Simulation summary

compound, symmetry, case, theory, remark, result, lab value
orthorhombic tridymite (silica), C2221, "(110) surface plane, 13.2 Å slab", PBE, -, electron affinity 4.94 eV, SiO2 (phase not stated): electron affinity = 0.9 eV
TaTeF2, P4/mmm, -, PBEsol, -, a-axis length 4.052 Å; cell length c 5.334 Å, -
antifluorite lithium selenide(111) surface, -, 17.2 Å slab, HSE06, -, electron affinity 1.13 eV, -
L12 hafnium trialuminide(111) surface, -, 16.4 Å slab, r²SCAN, -, work function 4.41 eV, -
ZnSiN2 (zinc silicon nitride), P3m1, "(11-20) surface plane, 7.6 Å slab", PBEsol, -, electron affinity 4.15 eV, -
AuSn, -, "(10-10)-oriented film, t ≈ 12 Å, outermost Sn atoms replaced with Ag", PBE, doubtful, work function 4.52 eV, -
SnSb2Te4, R-3m, "sheet, 1 layer", rev-vdW-DF2, -, average nearest-neighbour interatomic distance 3.073 Å; thickness between the outermost atoms 11.16 Å; a-axis length 4.338 Å, -
K4PtGeF12, P-3m1, "neutral H at an interstitial site, 36-atom host supercell", PBE0@PBE, doubtful, calculated largest spacing between adjacent energy levels near the Fermi level 3.652 eV, -
IrPtSi2, Pmn21, -, WC, -, density of electronic states g(E) within roughly 0.4 eV on either side of the Fermi level 0.149 states/eV per atom, -
Ti2TaPd3Ge3, Amm2, -, SevenNet-0 (machine-learned potential), -, formation energy -0.63 eV per atom, -
WN (tungsten mononitride), P63mc, "(10-10) surface plane, 5.0 Å slab", r²SCAN, doubtful, density of electronic states g(E) within roughly 0.4 eV on either side of the Fermi level 0.743 states/eV per atom, -
In3Ga2AlP6(100) surface, C2, 18.0 Å slab, PBEsol, -, calculated band-gap energy 1.17 eV, -